ωB97M-V//ωB97X-D3(BJ) gives the gas-phase dissociation Sb(vinyl)⁺ → Sb⁺ + C2H3 (remark: not checked against measurements; an atom's spin-orbit lowering may be too small) a 0 K dissociation energy of 3.30 eV.
r2SCAN+rVV10 gives the band of the bend of SiH bonded to two Si (mixed with the bend of H bonded to two Si; the lower in wavenumber of 2 such; one mode per cell) at the reacting site after the step H* + H* → H2(g) (with both atoms from the first of two neighbouring top atoms that aren't dimerised (SiH-H and SiH-H); each site atom also has an outer H) on (2×1) phase of H-covered Si(001) (in-plane cell area of 2.4 nm²) (remark: not checked against measurements; this method's intensities are noisy on Si and Ge, and weak ones by twofold or more; the product may have lower forms) an out-of-plane IR intensity per cell of 0.0 km/mol.